DFT results

bare Ru(0001) slab, C atom (in C7H9Ru; bonded to 3 H and C) of the adsorbed product of the step Ru(EtCp)2 → Ru(EtCp)* + EtCp*, θ = 0.99 nm⁻² / RPBE ΔSCF on r²SCAN+rVV10 geometries (remark: not checked against measurements; the product may have lower forms) / core-level C 1s binding-energy shift (relative to C bonded to 3 H and C in gaseous Ru(EtCp)2, after adding the adsorbate-free surface's work function): -0.54 eV
dried a-SiO2 with strained, exposed Si atoms and 1.4 free OH groups per nm², C atom (bonded to 2 H and 2 C; C-C 1.52 to 1.54 Å) of intact adsorbed (benzene)(1,3-cyclohexadiene)ruthenium, θ = 0.69 nm⁻² / PBEsol ΔSCF on r²SCAN+rVV10 geometries (remark: not checked against measurements; one small patch, and a learned potential made the glass; the surface is metastable, as it has a lower form) / core-level C 1s binding-energy shift (relative to C bonded to 2 H and 2 C in gaseous Ru(C6H6)(chd)): 1.01 eV
pristine surface of amorphous Al2O3, C atom (bonded to 3 H and Si; one of 3 alike) of intact adsorbed SiMe3Cl, θ = 0.90 nm⁻² / r²SCAN ΔSCF on r²SCAN+rVV10 geometries (remark: not checked against measurements; one small patch, and a learned potential made the glass; at best metastable, as a reacted form is lower) / core-level C 1s binding-energy shift (relative to C bonded to 3 H and Si in gaseous SiMe3Cl): 0.19 eV / initial-state part of the C 1s shift (relative to C bonded to 3 H and Si in gaseous SiMe3Cl): 0.97 eV / final-state (screening) part of the C 1s shift (relative to C bonded to 3 H and Si in gaseous SiMe3Cl): -0.78 eV
monoclinic HfO2(-111) hydroxylated to 2.3 bridged and 2.3 terminal OH groups/nm², C atom (in C3H8HfN; bonded to 3 H and N) of the adsorbed product of the step O-H* + (O)2Hf(NEtMe)2* → (O)3Hf(NEtMe)* + HNEtMe (earlier: Hf(NEtMe)4 binds at O-H and loses NEtMe as HNEtMe, then the grafted group loses NEtMe as HNEtMe to another O-H), θ = 0.76 nm⁻² / r²SCAN ΔSCF on r²SCAN+rVV10 geometries (remark: not checked against measurements; the product may have lower forms) / core-level C 1s binding-energy shift (relative to C bonded to 3 H and N in gaseous Hf(NEtMe)4, a mean over 4 such atoms): -0.01 eV / initial-state part of the C 1s shift (relative to C bonded to 3 H and N in gaseous Hf(NEtMe)4, a mean over 4 such atoms): 0.51 eV / final-state (screening) part of the C 1s shift (relative to C bonded to 3 H and N in gaseous Hf(NEtMe)4, a mean over 4 such atoms): -0.52 eV